{"compound": "Lu₂CdS₄", "space_group": "Pnma, no. 62", "system": "ISPIN = 1", "method": "r2SCAN+rVV10", "formation energy [eV per atom]": -1.9}
{"compound": "La₃Fe₂Si₂Se", "space_group": "I4/mmm, no. 139", "method": "r2SCAN", "formation energy [eV per atom]": -0.9}
{"compound": "BaCuP", "space_group": "P6₃/mmc, no. 194", "method": "PBE", "formation energy [eV per atom]": -0.8}
{"compound": "LiCuSb", "space_group": "F4̄3m, no. 216", "method": "r2SCAN", "formation energy [eV per atom]": -0.4}
{"compound": "KAgSc₂S₄", "space_group": "R3m, no. 160", "method": "r2SCAN", "formation energy [eV per atom]": -1.7}
{"compound": "Hf3Mo", "space_group": "Fm-3m", "method": "r2SCAN+rVV10", "formation energy [eV per atom]": 0.1}
{"compound": "ScNi₃", "space_group": "Pm3̄m, no. 221", "method": "BEEF-vdW", "formation energy [eV per atom]": -0.4}
{"compound": "BaZrGe₃O₉", "space_group": "P6̄c2, no. 188", "method": "r2SCAN", "formation energy [eV per atom]": -2.5}
{"compound": "ZnIrF₆", "space_group": "R3̄, no. 148", "method": "r2SCAN", "formation energy [eV per atom]": -2.0}
{"compound": "ErNiBi₂", "space_group": "P4/nmm, no. 129", "method": "r2SCAN", "formation energy [eV per atom]": -0.5}
{"compound": "Rb2ZrO3", "space_group": "Pnma", "method": "r2SCAN", "formation energy [eV per atom]": -2.7}
{"compound": "IrPt₃Al₄", "space_group": "R3, no. 146", "system": "ISPIN = 1", "method": "r2SCAN", "formation energy [eV per atom]": -1.0}
{"compound": "Ag₉GaTe₂S₄", "space_group": "P2₁3, no. 198", "method": "r2SCAN+rVV10", "formation energy [eV per atom]": -0.2}
{"compound": "Cs₂CuHS₂", "space_group": "P2₁/m, no. 11", "method": "r2SCAN", "formation energy [eV per atom]": -0.9}
{"compound": "Na₂ErI₄F", "space_group": "Immm, no. 71", "method": "r2SCAN", "formation energy [eV per atom]": -2.0}
{"compound": "BeGa₂Br₄", "space_group": "P2₁, no. 4", "method": "r2SCAN+rVV10", "formation energy [eV per atom]": -0.8}